DFT results

Compound & Space group & System & Method & Remark & Result \\
\hline
Li$_{2}$MgPb & P6$_{3}$/mmc, No. 194 & - & GGA-PBEsol & - & C44 13.74 GPa; ν$_{VRH}$ 0.209; polycrystalline P-wave velocity 3.515 km s⁻¹; shear sound speed (polycrystalline) 2.132 km s⁻¹; Debye characteristic temperature from elastic data 250.1 K \\
HgZnS$_{2}$ & P2, No. 3 & - & GGA-PBE & doubtful: it includes the strain energy of another functional's geometry & formation energy -0.33 eV/atom \\
Mn$_{3}$O$_{4}$ & Fdd2, No. 43 & - & GGA-PBEsol & - & CBM effective mass 1.51 m₀ \\
Mn$_{2}$SSe & P$\bar{6}$m2, No. 187 & - & GGA-PBEsol & - & softest optical mode frequency at q = 0 (negative if unstable) 101.1 cm^-1 \\
TaNb$_{3}$N$_{4}$ & C2/m, No. 12 & - & r²SCAN & - & shortest Nb–X distance (X in the first shell) 2.201 Å; longest Nb–neighbour distance in the first coordination sphere 2.367 Å \\
In$_{3}$Ga$_{2}$Sb$_{5}$ & R3m, No. 160 & biaxial ε$_{∥}$ = -1%, (0001) plane & GGA-PBEsol & - & volume 31.8 Å^3/atom \\
Au$_{4}$InAg & R3, No. 146 & biaxial ε$_{∥}$ = +2%, (0001) plane & GGA-PBEsol & - & volume 17.9 Å^3/atom \\
MnFe$_{3}$ & Cmmm, No. 65 & - & MEAM (force field) & without LO-TO splitting & top zone-centre optical mode 247 cm^-1 \\
La2TiGaO6 & R-3 & - & GGA-PBE & doubtful: the gap is so narrow that the bands may be inverted & reciprocal of the direction-averaged inverse hole effective mass 4.217 m₀ \\
Nb2C & P-3m1 & +1% biaxial strain in the (0001) plane & MACE-MPA-0 (machine-learned potential) & without LO-TO splitting & top zone-centre optical mode 535 cm^-1 \\
TiPt3S6Se2 & P3m1 & +1.2% biaxial strain in the (0001) plane & vdW-DF & doubtful & density of states N(E) averaged over approximately E$_{F}$ ± 0.4 eV 0.225 states/eV per atom \\
A15 Cr$_{3}$Si & - & +6.75% [110]/[001] shear strain & GGA-PBEsol & - & density of states N(E) averaged over approximately E$_{F}$ ± 0.2 eV 0.687 states/eV per atom; total energy per atom referenced to zero strain 24.67 meV/atom; shearing stress 10.39 GPa \\